Simulation summary

* Zn-site-doped ZnO (P63mc, [Mo]/([Mo]+[Zn]) = 6.25%, N_Mo = 2.6×10²¹ cm⁻³), neutral dopants in a periodic supercell, undoped r2SCAN lattice parameters, without SOC: TASK on r2SCAN geometries (remark: not checked against measurements; dopant states pin the Fermi level, so the carrier count is an estimate) calculated mean energy of the majority-spin impurity band in the gap (above the valence band edge) 1.79 eV, calculated bottom of the majority-spin impurity band in the gap (above the valence band edge) 1.70 eV, calculated top of the majority-spin impurity band in the gap (above the valence band edge) 1.90 eV, filling of the majority-spin impurity band in the gap 100 %, share on Mo of the majority-spin impurity band in the gap 75 %, share on Mo's neighbors of the majority-spin impurity band in the gap 16 %
* P63mc 4H-SiC with 2.78% N occupancy of the Si sublattice (1.3×10²¹ cm⁻³), charge-neutral periodic doping, quasicubic site bonded to 4 carbon atoms, cell fixed to the undoped r2SCAN lattice, dopant site symmetry m, no spin-orbit interaction: LAK on r2SCAN geometries (remark: not checked against measurements; another form is close in energy, and other methods may prefer it; the valence band edge is ill-defined) calculated mean energy of the majority-spin impurity band in the gap (above the valence band edge) 1.05 eV, calculated bottom of the majority-spin impurity band in the gap (above the valence band edge) 0.76 eV, calculated top of the majority-spin impurity band in the gap (above the valence band edge) 1.25 eV, filling of the majority-spin impurity band in the gap 100 %, share on N of the majority-spin impurity band in the gap 35 %, share on N's neighbors of the majority-spin impurity band in the gap 33 %